DFT results

| Formula | Space group | System | Functional | Remark | Result | lab value |
|---|---|---|---|---|---|---|
| CsKCrF6 (cesium potassium chromium fluoride) | P63mc | - | PBE+U | - | highest spin moment of any atom 2.000 μ_B | - |
| rock salt gallium nitride | - | [111] axis strained uniaxially by +0.8% | PBE | doubtful | hole effective mass mh* harmonically averaged over directions 0.658 m_0 | unstrained GaN (wurtzite, P63mc): hole mass = 0.8 m_e (approximate) |
| SbNb2AsO10 | Pm | - | PET-OMAD-S (machine-learned potential) | - | B0 93 GPa | - |
| AuAl5S8 (gold aluminum sulfide) | F-43m | - | AM05 | - | B0 91 GPa | - |